Simulation summary

Within PBEsol+SOC, In4As3P (space group P-43m) is found to have a theoretical VBM–CBM gap of 0.00 eV. A sheet of HfSn3S8 (+2% biaxial strain in its plane) was studied in HSE06@PBE, where its theoretical VBM–CBM gap equals 1.80 eV. In₃GaAl₄O₁₂ (space group R3, #146) (under 5 GPa pressure) was studied in DFT-PBE, where its theoretical VBM–CBM gap equals 2.93 eV. NaLiClBr (space group R3m) was studied in GW (G₀W₀@PBE), where its theoretical VBM–CBM gap equals 7.00 eV. MoSTe (space group P3̄m1, #164) ((0001) biaxial strain, ε = +3%) was studied in PW91, where its theoretical VBM–CBM gap equals 0.00 eV. Within GW (G₀W₀@PBE), Ge₃Si₅ (space group P3m1, #156) ((0001) biaxial strain, ε = -3%) is found to have a theoretical VBM–CBM gap of 0.51 eV. LaYAl₂O₆ (space group Imm2, #44) was studied in DFT-HSE06, where its theoretical VBM–CBM gap equals 5.72 eV. Within HSE06@PBE, Ge₄SSe₂Te (space group Pm, #6) (shear strain of +2.25% between the [100] and [010] directions) is found to have a theoretical VBM–CBM gap of 1.05 eV. HfZrTi2Te8 (space group P2/m) was studied in DFT (LDA), where its theoretical VBM–CBM gap equals 0.00 eV. Within HSE06@PBE, HfSnO₄ (space group Cmmm, #65) ((001) biaxial strain, ε = -1.5%) is found to have a theoretical VBM–CBM gap of 4.31 eV. HfZrS₄ (space group P3̄m1, #164) ((0001) biaxial strain, ε = +2.4%) was studied in PBE+D3(BJ), where its theoretical VBM–CBM gap equals 0.82 eV. Within HSE06@PBE, Li₂CdZnP₂ (space group R3m, #160) ((0001) biaxial strain, ε = -2%) is found to have a theoretical VBM–CBM gap of 1.77 eV. Within DFT-HSE06, antifluorite K₂S is found to have a theoretical VBM–CBM gap of 3.20 eV. HfTiO4 (space group Cmmm) was studied in r²SCAN0, where its theoretical VBM–CBM gap equals 4.60 eV. As measured, HfTiO4 (orthorhombic, Pbcn) has an optical gap of 3.42 eV (film, annealed, indirect allowed transition, XPS Hf:Ti 0.38:0.62, optical absorption). Within PBE0, HgMgSe2 (space group P63mc) is found to have a theoretical VBM–CBM gap of 1.80 eV. Within DFT-PBEsol, greenockite (CdS) (under 2 GPa pressure) is found to have a theoretical VBM–CBM gap of 1.15 eV. When CdS (P63mc) at ambient pressure is measured, the band gap is 2.5 eV (298 K). Within DFT-r2SCAN, PtPdSi (space group F-43m) (+1.5% uniaxial strain along [001]) is found to have a theoretical VBM–CBM gap of 0.00 eV. CdO (space group Fm3̄m, #225) (keeping the CaO lattice) was studied in DFT-PBEsol, where its theoretical VBM–CBM gap equals 0.00 eV. Experimentally, CdO (Fm-3m) has an optical gap of 2.3 eV (undoped). A 2D form of InSe was studied in DFT-PBEsol, where its theoretical VBM–CBM gap equals 1.35 eV. Within DFT-PBE, Cd₂HgZnS₄ (space group P3m1, #156) is found to have a theoretical VBM–CBM gap of 0.62 eV. Within DFT-PBEsol, GeAl₂ (space group P3̄m1, #164) is found to have a theoretical VBM–CBM gap of 0.00 eV. Within DFT-PBE, TaMoSTe₃ (space group P3m1, #156) is found to have a theoretical VBM–CBM gap of 0.00 eV. Within DFT-PBEsol, Ti₈Al₄CN₃ (space group P3̄m1, #164) ((0001) biaxial strain, ε = -1%) is found to have a theoretical VBM–CBM gap of 0.00 eV. TiSi₂TaC₄ (space group P3m1, #156) ((112̄0) biaxial strain, ε = +0.8%) was studied in DFT-PBE, where its theoretical VBM–CBM gap equals 0.00 eV.